Simulation summary

InGaZnO$_4$ (amorphous), O vacancy holding one H (charge 0; as H on metal; the missing O was bonded to 1 Ga and 2 Zn; nearest metals Ga at 1.9 Å, Zn at 1.9 Å, Zn at 2.2 Å, Zn at 3.4 Å and Ga at 3.8 Å) by r2SCAN meta-GGA (remark: not checked against measurements; a learned potential made the glass; it may ionize in a larger cell; this form is never the stable one in HSE06) -> standard deviation of the whole ESR pattern from In, Ga and H hyperfine splittings 140.1 mT, standard deviation of the whole ESR pattern from In, Ga and H hyperfine splittings (without the nucleus that adds most) 28.1 mT, participation ratio of the spin (as a share of a cell of about 170 atoms) 0.027
a-InGaO (In:Ga = 2:1), O vacancy with one H 2.7 Å away (charge 0; as H on metal; the missing O was bonded to 2 In and 2 Ga; the metals nearest to the vacant site are In at 1.9 Å, Ga at 2.1 Å, In at 2.2 Å, Ga at 2.5 Å and Ga at 3.6 Å) by r2SCAN meta-GGA (remark: not checked against measurements; a learned potential made the glass; this form is never the stable one in HSE06) -> standard deviation of the whole ESR pattern from In, Ga and H hyperfine splittings 315.5 mT, standard deviation of the whole ESR pattern from In, Ga and H hyperfine splittings (without the nucleus that adds most) 26.8 mT, participation ratio of the spin (as a share of a cell of about 180 atoms) 0.050
a-InGaO (In:Ga = 1:2), O vacancy (charge +1) by LAK on r²SCAN geometries (remark: not checked against measurements; a learned potential made the glass; such forms are almost never the stable ones; some sites may ionize in a larger cell) -> standard deviation of the whole ESR pattern from In, Ga and H hyperfine splittings (mean over 28 sites) 172.5 mT, standard deviation of the whole ESR pattern from In, Ga and H hyperfine splittings (lowest of 28 sites) 48.5 mT, standard deviation of the whole ESR pattern from In, Ga and H hyperfine splittings (highest of 28 sites) 646.9 mT, scatter (1σ) of the standard deviation of the whole ESR pattern from In, Ga and H hyperfine splittings (over 28 sites) 145.4 mT
In-Ga-Zn oxide (amorphous, 2:1:1 metal atomic ratio), O vacancy holding one H (charge 0; with one electron trapped on metals) by r2SCAN meta-GGA (remark: not checked against measurements; a learned potential made the glass; such forms are almost never the stable ones; some sites may ionize in a larger cell; some sites ionize in HSE06; some sites have a separate and much higher structure than the next lower charge's) -> standard deviation of the whole ESR pattern from In, Ga and H hyperfine splittings (mean over 12 sites) 265.5 mT, standard deviation of the whole ESR pattern from In, Ga and H hyperfine splittings (lowest of 12 sites) 42.9 mT, standard deviation of the whole ESR pattern from In, Ga and H hyperfine splittings (highest of 12 sites) 741.8 mT, scatter (1σ) of the standard deviation of the whole ESR pattern from In, Ga and H hyperfine splittings (over 12 sites) 209.2 mT
amorphous Ga-Zn oxide (Ga:Zn = 5:1), O vacancy holding one H (charge 0; as H on metal; the missing O was bonded to 3 Ga; nearest metals Ga at 2.0 Å, Ga at 2.0 Å, Ga at 2.1 Å, Ga at 3.2 Å and Ga at 3.4 Å) by HSE06 on r²SCAN geometries (remark: not checked against measurements; a learned potential made the glass; it may ionize in a larger cell; this form is never the stable one in HSE06) -> standard deviation of the whole ESR pattern from In, Ga and H hyperfine splittings 176.9 mT, standard deviation of the whole ESR pattern from In, Ga and H hyperfine splittings (without the nucleus that adds most) 14.2 mT, participation ratio of the spin (as a share of a cell of about 170 atoms) 0.020
In-Ga-Zn oxide (amorphous, 1:1:4 metal atomic ratio), O vacancy holding one H (charge 0; as H on metal; the missing O was bonded to 1 In and 2 Zn; nearest metals Zn at 1.6 Å, In at 2.1 Å, In at 2.5 Å, Ga at 3.0 Å and Zn at 3.0 Å) by LAK on r²SCAN geometries (remark: not checked against measurements; a learned potential made the glass; this form is never the stable one in HSE06) -> standard deviation of the whole ESR pattern from In, Ga and H hyperfine splittings 780.2 mT, standard deviation of the whole ESR pattern from In, Ga and H hyperfine splittings (without the nucleus that adds most) 3.1 mT, participation ratio of the spin (as a share of a cell of about 160 atoms) 0.026
amorphous In-Zn oxide (In:Zn = 2:1), O vacancy with one H 3.3 Å away (charge 0; as H on metal; the missing O was bonded to 1 In and 2 Zn; the metals nearest to the vacant site are In at 2.0 Å, In at 2.0 Å, In at 2.6 Å, In at 2.7 Å and In at 3.8 Å) by r2SCAN meta-GGA (remark: not checked against measurements; a learned potential made the glass; it may ionize in a larger cell; this form is never the stable one in HSE06) -> standard deviation of the whole ESR pattern from In, Ga and H hyperfine splittings 227.8 mT, standard deviation of the whole ESR pattern from In, Ga and H hyperfine splittings (without the nucleus that adds most) 134.5 mT, participation ratio of the spin (as a share of a cell of about 170 atoms) 0.068
a-InZnO (In:Zn = 1:5), O vacancy holding one H (charge 0; with one electron trapped on metals) by LAK on r²SCAN geometries (remark: not checked against measurements; a learned potential made the glass; such forms are almost never the stable ones; most sites may ionize in a larger cell; some sites aren't minima in HSE06; some sites have a separate and much higher structure than the next lower charge's) -> standard deviation of the whole ESR pattern from In, Ga and H hyperfine splittings (mean over 9 sites) 223.7 mT, standard deviation of the whole ESR pattern from In, Ga and H hyperfine splittings (lowest of 9 sites) 5.1 mT, standard deviation of the whole ESR pattern from In, Ga and H hyperfine splittings (highest of 9 sites) 671.2 mT, scatter (1σ) of the standard deviation of the whole ESR pattern from In, Ga and H hyperfine splittings (over 9 sites) 227.8 mT
a-InGaO (In:Ga = 3:1), O vacancy holding one H (charge 0; with one electron trapped on metals) by HSE06 on r²SCAN geometries (remark: not checked against measurements; a learned potential made the glass; such forms are almost never the stable ones; some sites may ionize in a larger cell) -> standard deviation of the whole ESR pattern from In, Ga and H hyperfine splittings (mean over 6 sites) 349.1 mT, standard deviation of the whole ESR pattern from In, Ga and H hyperfine splittings (lowest of 6 sites) 72.8 mT, standard deviation of the whole ESR pattern from In, Ga and H hyperfine splittings (highest of 6 sites) 718.5 mT, scatter (1σ) of the standard deviation of the whole ESR pattern from In, Ga and H hyperfine splittings (over 6 sites) 244.9 mT
amorphous In-Ga-Zn oxide (In:Ga:Zn = 4:1:1), O vacancy with one H 3.5 Å away (charge 0; as H on metal; the missing O was bonded to 2 In, 1 Ga and 1 Zn; the metals nearest to the vacant site are Zn at 1.9 Å, In at 1.9 Å, Zn at 2.7 Å, In at 2.7 Å and In at 3.5 Å) by HSE06 on r²SCAN geometries (remark: not checked against measurements; a learned potential made the glass; it may ionize in a larger cell; this form is never the stable one in HSE06) -> standard deviation of the whole ESR pattern from In, Ga and H hyperfine splittings 177.9 mT, standard deviation of the whole ESR pattern from In, Ga and H hyperfine splittings (without the nucleus that adds most) 11.5 mT, participation ratio of the spin (as a share of a cell of about 170 atoms) 0.049
a-InZnO (In:Zn = 5:1), O vacancy with one H 2.6 Å away (charge 0; as H on metal; the missing O was bonded to 3 In; the metals nearest to the vacant site are In at 2.0 Å, In at 2.1 Å, In at 2.3 Å, Zn at 3.3 Å and Zn at 3.3 Å) by HSE06 on r²SCAN geometries (remark: not checked against measurements; a learned potential made the glass; it may ionize in a larger cell; this form is never the stable one in HSE06) -> standard deviation of the whole ESR pattern from In, Ga and H hyperfine splittings 379.6 mT, standard deviation of the whole ESR pattern from In, Ga and H hyperfine splittings (without the nucleus that adds most) 49.6 mT, participation ratio of the spin (as a share of a cell of about 170 atoms) 0.042